First-principles data

crystal & space group & case & functional & remark & result \\
\hline
hafnium titanium vanadium nitride Hf2Ti2VN5 & No. 166 & neutral antisite Hf on the vanadium sublattice (Hf_V), 40-atom host supercell & r2SCAN+SOC & - & DOS within ~0.4 eV of EF 0.418 states/eV per atom \\
MgGe2I6 & C2/m & - & rVV10 & doubtful & harmonic average of the effective mass of holes over crystal directions 0.989 mₑ \\
tin nickel fluoride Sn2NiF6 & No. 147 & (10-10) surface, 10.1-Å-thick slab & DFT-r2SCAN & - & specific surface energy 0.30 J/m^2 \\
lutetium gallium carbide LuGaC & No. 11 & - & DFT-PBEsol & - & Debye temperature derived from elastic moduli 403.2 K \\
Ti2MoGe6 & C222 & Ta substituting for Ti, 1 in 8 & MACE-MPA-0 (machine-learned potential) & - & substitution energy E_sub 0.66 eV \\
ZnGeN2 & No. 160 & (11-20) surface, 4.8-Å-thick slab & DFT-r2SCAN & - & mean nearest-neighbour (NN) spacing 1.824 Å; film thickness measured between the outermost atomic centers 3.582 Å; smallest interatomic separation 1.741 Å \\
Ru-Pd-Ga compound Ru5PdGa6 & No. 12 & substitutional Zn impurity at the Ga site (Zn_Ga) (next to 6 Ga, 1 Pd and 7 Ru), substitution level 1/12 & optPBE-vdW & doubtful: it includes the strain energy of another functional's geometry & substitution energy E_sub 0.62 eV \\
zirconium tantalum aluminum carbide ZrTaAlC & No. 186 & - & DFT-PBEsol & - & K0 168 GPa \\
cesium platinum fluoride CsPtF6 & No. 166 & (11-20) surface, 8.0-Å-thick slab & DFT-PBEsol & - & specific surface energy 0.07 J/m^2 \\
Ba3W2O9 & R-3c & Na substituting for Ba, 1 in 6 & DFT-HSE06 & doubtful: the result may have an error that comes from the set-up or the analysis & average of the 12 shortest interatomic distances from the doping site 2.981 Å \\
cesium vanadium fluoride Cs2VF4 & No. 139 & (100) surface, 10.6-Å-thick slab & HSE03 & not the ground state & conduction band minimum below the vacuum level 0.87 eV \\
Pt-Pd compound PtPd5 & No. 12 & - & MACE-MPA-0 (machine-learned potential) & - & G_Hill 52.20 GPa; modulus of elasticity (Hill average) 141.5 GPa; isotropic Poisson ratio (VRH) 0.355; speed of sound (longitudinal, polycrystalline) 4.226 km/s; polycrystalline shear wave velocity 2.002 km/s; Debye temperature derived from elastic moduli 269.2 K \\